DFT results

| Crystal | System | Functional | Remark | Electron-impact TICS at 10 eV [Å²] | Electron-impact TICS at 12 eV [Å²] | Electron-impact TICS at 15 eV [Å²] | Electron-impact TICS at 20 eV [Å²] | Electron-impact TICS at 30 eV [Å²] | Electron-impact TICS at 50 eV [Å²] |
|---|---|---|---|---|---|---|---|---|---|
| gaseous Zr(NHMe)(OMe)3 | name: trimethoxo(methylamido)zirconium | binary-encounter-Bethe (BEB) theory on Hartree-Fock orbitals with an ωB97M-V threshold | not checked against measurements; Hartree-Fock's electronic state may differ from DFT's | 0.330 | 0.788 | 2.58 | 6.84 | 13.8 | 20.0 |
| gaseous CCl2I2 | name: dichlorodiiodomethane | binary-encounter-Bethe (BEB) theory on Hartree-Fock orbitals with an ωB97M-V threshold | not checked against measurements | 0.135 | 1.24 | 3.95 | 8.26 | 13.6 | 17.3 |